First-principles data

1. Si(111), with one H on each top Si atom, etch step (*Si)Ge(OH)3 → *Si(OH) + Ge(OH)2(g) (Ge(OH)2 leaving), 1.15 nm² cell: HSE06-D3(BJ)//r2SCAN+rVV10 (remark: r2SCAN+rVV10 missed its lab check on barriers) barrier height 1.17 eV, E<sub>a</sub>,rev (from the adsorbed products) 1.03 eV